Sr$_3$Pt$_4$Al$_4$(110) in I$\bar{4}$3m, outermost layer half a plane of Sr, subsurface Pt
functional: r2SCAN
work function: 2.63 eV

Sc2SeS in R3m, (0001) surface, ending in half a plane of Se over Sc
functional: r2SCAN
work function: 4.62 eV

ScMgCo$_4$(100) in F$\bar{4}$3m, outermost layer 2 Co, subsurface Sc
functional: r2SCAN
work function: 4.23 eV

Ti$_5$C$_4$O(0001) in R$\bar{3}$m, outermost layer half a plane of O, subsurface Ti
functional: r2SCAN
work function: 4.47 eV

C49 HfSi$_2$(001) in Cmcm, outermost layer HfSi$_2$, subsurface HfSi$_2$
functional: r2SCAN
work function: 4.37 eV
observed: HfSi2 (Cmcm): work function 4.51 eV (298 K)

antiperovskite Ni$_3$InN(100), outermost layer Ni$_2$N, subsurface NiIn
functional: r2SCAN
work function: 4.93 eV

LaRh3Ga2 in P6/mmm, (10-10) surface, ending in Ga over 2 Rh
functional: r2SCAN
work function: 4.54 eV

Sc$_7$GeS$_5$(001) in Cmcm, outermost layer Sc, subsurface S
functional: r2SCAN
work function: 3.26 eV

Ca$_5$Zn$_3$(101) in I4/mcm, outermost layer half a plane of Ca, subsurface Ca and Zn
functional: r2SCAN
work function: 2.73 eV

Er$_2$RuIn(100) in P4/mmm, outermost layer 2 Er, subsurface RuIn
functional: r2SCAN
work function: 2.96 eV

ThRhSi$_3$(101) in I4mm, outermost layer half a plane of Th, subsurface Si
functional: r2SCAN
work function: 3.20 eV

h-ZrRuP in P-62m, (0001) surface, ending in Zr3P over Ru3P2
functional: r2SCAN
work function: 4.09 eV

Ge7Si9 in Pm, (001) surface, ending in Ge2Si2 over GeSi3, Ge3Si, GeSi3, Ge2Si2 and GeSi3
functional: r2SCAN
work function: 5.04 eV

LaRh$_2$Bi$_2$(001) in P2$_1$/m, outermost layer half a plane of La, subsurface Bi
functional: r2SCAN
work function: 2.53 eV

Bi$_2$CuSnS$_5$(010) in Cmc2$_1$, outermost layer Bi, subsurface S
functional: r2SCAN
work function: 3.96 eV

La6Ti3O5Se9 in C2/m, (001) surface, ending in La (out of La2TiSe) over Se, O, O, Se, Se, La, La2Ti, La, Se, Se, O, O, Se, Se, Se, La2TiSe and Se
functional: r2SCAN
work function: 2.84 eV